Simulation summary

r2SCAN+rVV10 predicts that Cs2PtCl4 in P4/mmm has a rms displacement at 298 K (Cs, c) of 0.151 Å, a rms displacement at 298 K (Cs, perpendicular to c) of 0.188 Å, a rms displacement at 298 K (Pt, c) of 0.143 Å, a rms displacement at 298 K (Pt, perpendicular to c) of 0.145 Å, a rms displacement at 298 K (Cl, c) of 0.191 Å and a rms displacement at 298 K (Cl, perpendicular to c) of 0.157 Å.

r2SCAN + spin-orbit coupling gives conduction-band electrons in orthorhombic DySI in Pmmn, #59 a Seebeck coefficient at 300 K (doping 1e+18 per cm³) of -613 μV/K, a Seebeck coefficient at 300 K (doping 1e+19 per cm³) of -419 μV/K, a Seebeck coefficient at 300 K (doping 1e+20 per cm³) of -253 μV/K and a Seebeck coefficient at 300 K (doping 1e+21 per cm³) of -116 μV/K.

PBEsol + spin-orbit coupling predicts that YSn2 in Cmcm has a root mean square Fermi speed of 0.72 ×10⁶ m/s, a coupling weighted logarithmic mean phonon energy of 12 meV, a coupling weighted root mean square phonon energy of 14 meV, a lambda times mean square phonon energy of 76 meV², a phonon energy below which half of lambda lies of 12 meV and a highest phonon energy of 24 meV.

r²SCAN predicts that hexagonal MoN2 in P63/mmc, #194 has an electronic permittivity of 15.9, an ionic permittivity of 0.04, a refractive index of 3.99, a birefringence of 0.566, a reflectance below the gap of 0.359 and an electronic polarisability of 5.63 Å³ per formula unit.

r²SCAN predicts that tetragonal Zn2GeSe4 in I-42m, #121 has a strongest infrared line of 209 cm-1, a strongest infrared line's intensity of 429 km/mol, a total infrared intensity of 1180 km/mol and a highest polar longitudinal frequency of 291 cm-1.

r2SCAN+U gives Ni9O10 in P-1 (at 300 K) a frequency below which heat is carried in 100 nm grains (50%) of 106 cm-1 and a frequency below which heat is carried in 100 nm grains (90%) of 224 cm-1.

r2SCAN+U gives SrZnMnF6 in P312 (at 300 K) a frequency below which heat is carried (50%) of 46 cm-1 and a frequency below which heat is carried (90%) of 147 cm-1.

r²SCAN predicts that cubic Er2CdS4 in Fd-3m, #227 has a strongest infrared line of 188 cm-1, a strongest infrared line's intensity of 1950 km/mol, a total infrared intensity of 2966 km/mol and a highest polar longitudinal frequency of 325 cm-1.

HSE06 + spin-orbit coupling predicts that orthorhombic In2Te3 in Imm2, #44 has a undoped Seebeck coefficient (600 K) of -433 μV/K and a undoped Seebeck coefficient (900 K) of -315 μV/K.

r²SCAN predicts that Zn5Se4S in R3m (at 300 K) has a median free path (heat carriers) of 210 nm, a median speed (heat carriers) of 2.5 km/s and a median lifetime (heat carriers) of 86 ps.

HSE06 + spin-orbit coupling predicts that holes in the valence band of triclinic BaSbSe2F in P-1, #2 has a Seebeck coefficient at 300 K (doping 1e+18 per cm³) of 688 μV/K, a Seebeck coefficient at 300 K (doping 1e+19 per cm³) of 490 μV/K, a Seebeck coefficient at 300 K (doping 1e+20 per cm³) of 291 μV/K and a Seebeck coefficient at 300 K (doping 1e+21 per cm³) of 95 μV/K.

r²SCAN gives Ba2BiF8 in Imm2 a rms displacement at 298 K (Ba, a) of 0.096 Å, a rms displacement at 298 K (Ba, b) of 0.108 Å, a rms displacement at 298 K (Ba, c) of 0.099 Å, a rms displacement at 298 K (Bi, a) of 0.083 Å, a rms displacement at 298 K (Bi, b) of 0.104 Å and a rms displacement at 298 K (Bi, c) of 0.159 Å.